{"compound": "t-HfO2", "system": "biaxially strained by -3.6% in the (001) plane, cell otherwise fixed", "method": "PET-MAD-S 1.6+D3(BJ) (machine-learned potential)", "strain energy [meV per atom]": 61.76, "average in-plane stress (tensile positive) [GPa]": -26.96}
{"compound": "tetragonal ScNi2F8", "space_group": "I-42m, tetragonal", "method": "r2SCAN", "net magnetic moment μ [μ_B/atom]": 0.46}